Simulation summary

Compound & Space group & Case & observed & Method & Remark & Calculated band gap [eV] \\
\hline
AlGaInN$_3$ & No. 4 & (100) surface, thickness t = 9.8 Å & - & HSE06@PBE & - & 2.57 \\
yttrium nitride (YN) & No. 225 & (001) surface, thickness t = 9.6 Å & bulk YN (Fm-3m): band gap = 1.5 eV & DFT-PBEsol & doubtful: the gap is so narrow that the bands may be crossed or inverted & 0.11 \\
Al$_2$GaIn$_5$P$_6$Sb$_2$ & No. 42 & - & - & DFT (LDA) & - & 0.21 \\
AgAl & No. 187 & (11$\bar{2}$0) surface, thickness t = 8.9 Å & - & DFT-PBE & - & 0.00 \\
PSbSr & No. 129 & - & - & LAK & - & 0.00 \\
HfTiN2 & Pmmn & (010) surface, 8.8 Å film & - & rev-vdW-DF2 & - & 0.00 \\
Hg$_4$S$_5$Zn & No. 160 & (11$\bar{2}$0) surface, thickness t = 8.3 Å & - & HSE06+D4 & - & 1.73 \\
Ga$_2$SSe & No. 186 & - & - & HSE06@PBE & - & 1.93 \\